Hg₂Mg (I4/mmm, No. 139) by PBE+D3(BJ) => near-Fermi-level density of states (DOS, window half-width ≈ 0.2 eV) 0.273 states/eV per atom, average Fermi velocity 10.49 10⁵ m/s
Cd2SSe (P4/nmm), (100) surface, 10.0 Å film by DFT (PBEsol) => near-Fermi-level density of states (DOS, window half-width ≈ 0.2 eV) 0.090 states/eV per atom
BN₂Sc (C2/m, No. 12) by DFT (PBEsol) => near-Fermi-level density of states (DOS, window half-width ≈ 0.2 eV) 0.134 states/eV per atom
MoSiZr(110) slab (Fmmm, No. 69), 8.8 Å thick film by DFT (PBE) => near-Fermi-level density of states (DOS, window half-width ≈ 0.2 eV) 0.942 states/eV per atom
CNTi₂(110) slab (P4/mmm, No. 123), 10.7 Å thick film by optB88-vdW => near-Fermi-level density of states (DOS, window half-width ≈ 0.2 eV) 0.338 states/eV per atom
GaInPt(110) slab (F4̄3m, No. 216), 4.4 Å thick film by WC (remark: doubtful) => near-Fermi-level density of states (DOS, window half-width ≈ 0.2 eV) 0.540 states/eV per atom
bcc Ta(110) slab, 4.7 Å thick film by DFT-LDA => near-Fermi-level density of states (DOS, window half-width ≈ 0.2 eV) 1.583 states/eV per atom
NbSSe (P6₃mc, No. 186), 2D sheet, 1 layer thick by DFT-LDA => near-Fermi-level density of states (DOS, window half-width ≈ 0.2 eV) 0.906 states/eV per atom
CoFeSi₄(112̄0) slab (R3̄m, No. 166), 3.8 Å thick film by DFT (PBE) (remark: doubtful) => near-Fermi-level density of states (DOS, window half-width ≈ 0.2 eV) 0.793 states/eV per atom
TiNbN2 (I41/amd), (001) surface, 10.7 Å film by DFT-LDA => near-Fermi-level density of states (DOS, window half-width ≈ 0.2 eV) 0.495 states/eV per atom
TiNb (Cmmm), (100) surface, 6.5 Å film by DFT (PBE) => near-Fermi-level density of states (DOS, window half-width ≈ 0.2 eV) 1.452 states/eV per atom
NaTl(001) slab (Fd3̄m, No. 227), 11.2 Å thick film by DFT (PBEsol) (remark: doubtful) => near-Fermi-level density of states (DOS, window half-width ≈ 0.2 eV) 0.442 states/eV per atom
C₃Ta₂Ti(001) slab (Immm, No. 71), 4.7 Å thick film by DFT (PBEsol) => near-Fermi-level density of states (DOS, window half-width ≈ 0.2 eV) 0.698 states/eV per atom
MoW(100) slab (Cmmm, No. 65), 7.9 Å thick film by DFT (PBE) => near-Fermi-level density of states (DOS, window half-width ≈ 0.2 eV) 1.334 states/eV per atom
cubic GaS₈V₄(001) slab, 9.6 Å thick film by DFT (PBEsol) => near-Fermi-level density of states (DOS, window half-width ≈ 0.2 eV) 0.531 states/eV per atom, DOS spin polarization near EF -0.35 %, maximum atom-resolved spin moment 0.969 μB
TiS2 (P-3m1), sheet, 4 layers by DFT (r2SCAN) => near-Fermi-level density of states (DOS, window half-width ≈ 0.2 eV) 0.085 states/eV per atom